| crystal | space group | functional | calculated least direct gap [eV] |
|---|---|---|---|
| Mg4SbBr5 | I41/amd | HSE06 | 2.45 |